transition-state theory on ωB97M-V//r²SCAN+rVV10 predicts that (ethylcyclopentadienyl)(pyrrolyl)ruthenium adsorbed on a full inhibitor layer of bis(dimethylamino)dimethylsilane (bound by SiMe2(NMe2)2 + H* → SiC4H12N* + C2H7N; 2.1 per nm²), less one molecule per cell, on amorphous SiO2 surface with an OH density of 4.1 nm⁻² (1.45 nm² of surface per supercell) (remark: not checked against measurements; one patch of a glass that a learned potential made; the reference layer relaxed to a lower form; the slab has a lower form; with estimated vibrations) has an activation energy of non-dissociative desorption at 250 °C (Arrhenius) of 0.98 eV, a 150 °C rate constant for desorption as the intact molecule, as log10(k/s⁻¹) of 6.2, a 250 °C rate constant for desorption as the intact molecule, as log10(k/s⁻¹) of 8.5 and a 350 °C rate constant for desorption as the intact molecule, as log10(k/s⁻¹) of 10.0.

transition-state theory on HSE06-D3(BJ)//r²SCAN+rVV10 predicts that H2O adsorbed on a full inhibitor layer of benzotriazole (bound by benzotriazole + NH2* → C6H4N3* + NH3; 3.4 per nm²) on a-Si3N4 with an areal density of 4.3 per nm² for NH2 and 4.3 per nm² for NH (1.16 nm² of surface per supercell) (remark: r2SCAN+rVV10 missed its lab check on layers' densities and losses; one patch of a glass that a learned potential made; the slab has a lower form) has an activation energy of non-dissociative desorption at 250 °C (Arrhenius) of 0.45 eV, a 150 °C rate constant for desorption as the intact molecule, as log10(k/s⁻¹) of 10.4, a 250 °C rate constant for desorption as the intact molecule, as log10(k/s⁻¹) of 11.4, a 350 °C rate constant for desorption as the intact molecule, as log10(k/s⁻¹) of 12.1 and a 450 °C rate constant for desorption as the intact molecule, as log10(k/s⁻¹) of 12.6.

transition-state theory on rev-vdW-DF2//r²SCAN+rVV10 gives 1,3-diisopropylimidazol-2-ylidene adsorbed on Ru(0001) (clean surface) (1.01 nm² of surface per supercell) (remark: this method missed its lab check on desorption; crowded by its periodic images) an activation energy of non-dissociative desorption at 250 °C (Arrhenius) of 2.84 eV, a 150 °C rate constant for desorption as the intact molecule, as log10(k/s⁻¹) of -14.0, a 250 °C rate constant for desorption as the intact molecule, as log10(k/s⁻¹) of -7.5, a 350 °C rate constant for desorption as the intact molecule, as log10(k/s⁻¹) of -3.1 and a 450 °C rate constant for desorption as the intact molecule, as log10(k/s⁻¹) of 0.0.

transition-state theory on ωB97M-V//r²SCAN+rVV10 predicts that HfCl4 adsorbed on a full inhibitor layer of bis(dimethylamino)dimethylsilane (bound by SiMe2(NMe2)2 + H* → SiC4H12N* + C2H7N; 1.8 per nm²), less one molecule per cell, on amorphous Al2O3 surface with an OH density of 7.2 nm⁻² (1.11 nm² of surface per supercell) (remark: not checked against measurements; one patch of a glass that a learned potential made; the slab has a lower form; with estimated vibrations) has an activation energy of non-dissociative desorption at 250 °C (Arrhenius) of 2.82 eV, a 150 °C rate constant for desorption as the intact molecule, as log10(k/s⁻¹) of -16.6, a 250 °C rate constant for desorption as the intact molecule, as log10(k/s⁻¹) of -10.1 and a 350 °C rate constant for desorption as the intact molecule, as log10(k/s⁻¹) of -5.8.

transition-state theory on rev-vdW-DF2//r²SCAN+rVV10 predicts that bis(ethylbenzene)molybdenum adsorbed on a full inhibitor layer of pyridine (bound by pyridine → C5H4N* + ½ H2; 4.7 per nm²), less one molecule per cell, on W(110) (clean surface) (1.48 nm² of surface per supercell) (remark: not checked against measurements; a structure isn't fully relaxed; with estimated vibrations) has an activation energy of non-dissociative desorption at 250 °C (Arrhenius) of 1.04 eV, a 150 °C rate constant for desorption as the intact molecule, as log10(k/s⁻¹) of 6.0, a 250 °C rate constant for desorption as the intact molecule, as log10(k/s⁻¹) of 8.4 and a 350 °C rate constant for desorption as the intact molecule, as log10(k/s⁻¹) of 10.0.

transition-state theory on rev-vdW-DF2//r²SCAN+rVV10 predicts that MoCl5 adsorbed on a full inhibitor layer of aniline (bound by aniline + OH* → C6H6N* + H2O; 4.2 per nm²), less one molecule per cell, on amorphous HfO2 with 6.7 OH per nm² (1.19 nm² cell) (remark: not checked against measurements; one patch of a glass that a learned potential made; with estimated vibrations) has an activation energy of non-dissociative desorption at 400 °C (Arrhenius) of 1.13 eV, a 250 °C rate constant for desorption as the intact molecule, as log10(k/s⁻¹) of 8.5, a 400 °C rate constant for desorption as the intact molecule, as log10(k/s⁻¹) of 10.9 and a 550 °C rate constant for desorption as the intact molecule, as log10(k/s⁻¹) of 12.4.